Simulation summary

The reaction O-H* + Hf(NEtMe)4 → O-Hf(NEtMe)3* + HNEtMe (Hf(NEtMe)4 = tetrakis(ethylmethylamido)hafnium) on hydroxylated m-ZrO2(-111) with 4.5 × 10¹⁴ bridging OH/cm² (1.33 nm² surface unit cell, gas-phase pressure of 10 Pa) was studied in transition-state theory on optB88-vdW//r2SCAN+rVV10 (remark: r2SCAN+rVV10 missed its lab check on sticking probabilities; includes a rearrangement of the surface; with estimated vibrations), where its log10 of the rate constant of the reaction from the adsorbed state in s⁻¹ (250 °C) equals 11.1.
Within transition-state theory on optB88-vdW//r2SCAN+rVV10, the reaction Mo(cht)(CO)3 → C10H7MoO3* + H* (by C-H scission; Mo(cht)(CO)3 = tricarbonyl(cycloheptatriene)molybdenum) at a full inhibitor layer of 3-hexyne (bound by hexyne → C6H9* + ½ H2; 3.4 per nm²), less one molecule per cell, on bare W(110) (1.48 nm² cell, gas at 10 Pa) (remark: not checked against measurements; from a constrained structure, not a true saddle; other bonds change too; the top may be a constrained point on the way into the layer; with estimated vibrations) is found to have a log10 of the rate constant of the reaction from the adsorbed state in s⁻¹ (250 °C) of -2.7.
The reaction O-H* + MoCl5 → O-MoCl4* + HCl at a full inhibitor layer of isopropanol (bound by iPrOH + OH* → C3H7O* + H2O; 3.6 per nm²), less one molecule per cell, on non-crystalline Al2O3 with 7.2 surface OH groups per square nanometer (1.11 nm² surface unit cell, gas-phase pressure of 10 Pa) was studied in transition-state theory on optB88-vdW//r2SCAN+rVV10 (remark: not checked against measurements; one patch of a glass that a learned potential made; the slab has a lower form; with estimated vibrations), where its log10 of the rate constant of the reaction from the adsorbed state in s⁻¹ (400 °C) equals 7.6.
Within transition-state theory on optB88-vdW//r2SCAN+rVV10, the reaction [C5H7O2]* + Ru(EtCp)2 → EtCp* + [C5H7O2]Ru(EtCp)* (Ru(EtCp)2 = bis(ethylcyclopentadienyl)ruthenium) at a full inhibitor layer of acetylacetone (enol) (bound by Hacac + OH* → C5H7O2* + H2O; 3.1 per nm²) on non-crystalline Ta2O5 with 4.7 surface OH groups per square nanometer (1.27 nm² surface unit cell, gas-phase pressure of 10 Pa) (remark: not checked against measurements; a higher saddle may lie on the way; crowded by its periodic images; from a constrained structure, not a true saddle; one patch of a glass that a learned potential made; the constraint may raise the top; the slab has a lower form; with estimated vibrations) is found to have a log10 of the rate constant of the reaction from the adsorbed state in s⁻¹ (250 °C) of -29.4.
The reaction Ru(C6H6)(chd) → Ru(chd)* + C6H6* (Ru(C6H6)(chd) = (benzene)(1,3-cyclohexadiene)ruthenium) at a full inhibitor layer of aniline (bound by aniline → C6H6N* + ½ H2; 1.9 per nm²) on bare Ru(0001) surface (1.57 nm² surface unit cell, gas-phase pressure of 10 Pa) was studied in transition-state theory on rev-vdW-DF2//r2SCAN+rVV10 (remark: not checked against measurements; from a constrained structure, not a true saddle; the inhibitors move aside, over an unknown barrier; the top may be a constrained point on the way into the layer; with estimated vibrations), where its log10 of the rate constant of the reaction from the adsorbed state in s⁻¹ (250 °C) equals 2.0.
The reaction MoF6 → MoF5* + F* (opening one of the surface's Si-N bonds) on beta-Si3N4 (0001) with 6.0 OH and 6.0 NH groups per nm² (1.50 nm² surface unit cell, gas-phase pressure of 10 Pa) was studied in transition-state theory on optB88-vdW//r2SCAN+rVV10 (remark: r2SCAN+rVV10 missed its lab check on sticking probabilities; a lower path may exist; includes a surface proton's move; other bonds change too; the slab has a lower form; with estimated vibrations), where its log10 of the rate constant of the reaction from the adsorbed state in s⁻¹ (250 °C) equals -13.5.
Within transition-state theory on rev-vdW-DF2//r2SCAN+rVV10, the reaction SiMe3(NMe2) → SiMe3* + NMe2* (SiMe3(NMe2) = (dimethylamino)trimethylsilane) on bare Cu(100) surface (1.01 nm² surface unit cell, gas-phase pressure of 10 Pa) (remark: this method missed its lab check on sticking probabilities; a lower path may exist; with estimated vibrations) is found to have a log10 of the rate constant of the reaction from the adsorbed state in s⁻¹ (250 °C) of -3.7.
Within transition-state theory on HSE06-D3(BJ)//r2SCAN+rVV10, the reaction hexyne → C6H10(CH3)* (in which the surface's Si-C bond parts, with what it took from the surface in brackets; hexyne = 3-hexyne) on methylated amorphous SiO2 (a model of SiOCH), with 2.8 Si-CH3 and 1.4 OH per nm² (1.45 nm² cell, gas at 10 Pa) (remark: r2SCAN+rVV10 missed its lab check on sticking probabilities; one patch of a glass that a learned potential made; the slab may have a lower form; with estimated vibrations) is found to have a log10 of the rate constant of the reaction from the adsorbed state in s⁻¹ (250 °C) of -23.4.
Within transition-state theory on rev-vdW-DF2//r2SCAN+rVV10, the reaction Mo(CO)6 → Mo(CO)5* + CO* at a full inhibitor layer of 1-octanethiol (bound by OctSH → C8H17S* + ½ H2; 5.9 per nm²) on bare Mo(110) (1.54 nm² cell, gas at 10 Pa) (remark: not checked against measurements; from a constrained structure, not a true saddle; the inhibitors move aside, over an unknown barrier; the top may be a constrained point on the way into the layer; with estimated vibrations) is found to have a log10 of the rate constant of the reaction from the adsorbed state in s⁻¹ (250 °C) of -52.9.
The reaction Ge-H* + BuSH → Ge-SBu* + H2 (BuSH = butanethiol) on Si0.5Ge0.5(100), with OH on each dimer's Si and H on its Ge, on alternate sides of the row (1.22 nm² surface unit cell, gas-phase pressure of 10 Pa) was studied in transition-state theory on ωB97M-V//r2SCAN+rVV10 (remark: r2SCAN+rVV10 missed its lab check on sticking probabilities; one random arrangement of the alloy; with estimated vibrations), where its log10 of the rate constant of the reaction from the adsorbed state in s⁻¹ (250 °C) equals -5.8.
The reaction [C5H9O2]* + HfCp(NMe2)3 → NMe2* + [C5H9O2]Hf(C5H5)(NMe2)2* (HfCp(NMe2)3 = (cyclopentadienyl)tris(dimethylamido)hafnium) at a full inhibitor layer of pivalic acid (bound by tBuCOOH + OH* → C5H9O2* + H2O; 3.3 per nm²) on non-crystalline HfO2 with 6.7 surface OH groups per square nanometer (1.19 nm² surface unit cell, gas-phase pressure of 10 Pa) was studied in transition-state theory on HSE06-D3(BJ)//r2SCAN+rVV10 (remark: not checked against measurements; from a constrained structure, not a true saddle; one patch of a glass that a learned potential made; with estimated vibrations), where its log10 of the rate constant of the reaction from the adsorbed state in s⁻¹ (250 °C) equals -20.0.
The reaction [C2H3O2]* + Hf(NMe2)4 → NMe2* + [C2H3O2]Hf(NMe2)3* (Hf(NMe2)4 = tetrakis(dimethylamido)hafnium) at a full inhibitor layer of acetic acid (bound by AcOH + OH* → C2H3O2* + H2O; 5.7 per nm²), less one molecule per cell, on Co native oxide surface model: wurtzite CoO(0001), 5.7 OH/nm², all bridging (1.40 nm² surface unit cell, gas-phase pressure of 10 Pa) was studied in transition-state theory on optB88-vdW//r2SCAN+rVV10 (remark: not checked against measurements; from a constrained structure, not a true saddle; other bonds change too; the top may be a constrained point on the way into the layer; this method nearly closes the oxide's gap; with estimated vibrations), where its log10 of the rate constant of the reaction from the adsorbed state in s⁻¹ (250 °C) equals -15.5.
The reaction O-H* + MoOF4 → O-MoF4(OH)* on O-terminated TiN(111) with 1 ML O on the sites of the next N layer and H on 1/3 of the O atoms (0.93 nm² surface unit cell, gas-phase pressure of 10 Pa) was studied in transition-state theory on optB88-vdW//r2SCAN+rVV10 (remark: r2SCAN+rVV10 missed its lab check on sticking probabilities; crowded by its periodic images; the adsorbed molecule is an ion), where its log10 of the rate constant of the reaction from the adsorbed state in s⁻¹ (250 °C) equals 9.3.
The reaction HfCl4 → HfCl3* + Cl* at a full inhibitor layer of acetylacetone (enol) (bound by Hacac + OH* → C5H7O2* + H2O; 2.8 per nm²) on Cu2O(100) model of the Cu native oxide, with 5.6 bridging OH sites per nm² (1.43 nm² surface unit cell, gas-phase pressure of 10 Pa) was studied in transition-state theory on HSE06-D3(BJ)//r2SCAN+rVV10 (remark: not checked against measurements; from a constrained structure, not a true saddle; the top may be a constrained point on the way into the layer; with estimated vibrations), where its log10 of the rate constant of the reaction from the adsorbed state in s⁻¹ (250 °C) equals 8.6.
Within transition-state theory on HSE06-D3(BJ)//r2SCAN+rVV10, the reaction NH2* + AcOH → OAc* + NH3 (AcOH = acetic acid) on AlN(0001) with 3/4 ML NH2 and 1/4 ML NH3 on the top-layer Al atoms (1.00 nm² surface unit cell, gas-phase pressure of 10 Pa) (remark: r2SCAN+rVV10 missed its lab check on sticking probabilities; a lower path may exist; the polar slab has an unscreened field; with estimated vibrations) is found to have a log10 of the rate constant of the reaction from the adsorbed state in s⁻¹ (250 °C) of -15.4.